First-principles data

formula  space group  system  method  remark  result
TiW$_{2}$  No. 139  -  EAM (force field)  -  cell volume per atom 16 Å3/atom
Li$_{17}$CoO$_{18}$  No. 160  dopants far apart  r²SCAN+rVV10  doubtful: the cells may differ in a second way, such as a distortion that only some of them made, so their differences needn't come from the stated change  pair interaction energy (negative = attractive) -3.911 eV
Ta$_{2}$NbW$_{5}$  No. 10  Hf$_{Ta}$ center (next to 2 Nb, 2 Ta and 4 W), Hf doping level: 25%  v2-sregTM  -  electronic DOS in a window of about ±0.4 eV centered on the Fermi energy 0.671 states/eV per atom
SrRh$_{2}$P$_{2}$  No. 154  V$_{Sr}^{0}$ center, 30-atom simulation cell, with respect to the elemental phases  r²SCAN+D3(BJ)-ATM  -  E$_{form}$ 4.2 eV